Calculated properties

Y₅CuW₈O₃₂ (C2) by r2SCAN -> heat of formation -2.8 eV/atom
Ta₅GaGe₂ (I4/mcm) by r2SCAN -> heat of formation -0.4 eV/atom
C15H14BrCuN3O2 (P-1) by r²SCAN+rVV10 -> heat of formation -0.2 eV/atom
LiMn₂Cr₃O₈ (R3m) by r²SCAN+U -> heat of formation -2.3 eV/atom
TiCr2Ni9 (P4/mmm) by r2SCAN -> heat of formation -0.1 eV/atom
TiTa4W5 (P4/mmm) by r2SCAN -> heat of formation 0.0 eV/atom
MnAl₂O₄ (Imma) by r²SCAN+U -> heat of formation -2.9 eV/atom [observed: MnAl2O4 (spinel, Fd-3m): formation enthalpy = -501.4 kcal/mol (298 K)]
Fe2Sc2O7 (Fd-3m) by r²SCAN+U -> heat of formation -2.5 eV/atom
FrTl(SO₄)₂ (R-3) by r2SCAN -> heat of formation -1.5 eV/atom
V₄C₂P (Cmcm) by r2SCAN -> heat of formation -0.7 eV/atom
AuInF6 (P41212) by r2SCAN -> heat of formation -2.0 eV/atom
La₂HTe₂F (P-6m2) by r2SCAN -> heat of formation -2.3 eV/atom
InUI6 (C2/m) by r²SCAN+rVV10 -> heat of formation -0.8 eV/atom
Y₈ZnP₃Te₄ (R-3m) by r²SCAN+rVV10 -> heat of formation -1.6 eV/atom
W3Mo5 (Im-3m) by r2SCAN -> heat of formation 0.0 eV/atom
NbCu₃Zn₂ (P4/mmm) by r2SCAN -> heat of formation -0.1 eV/atom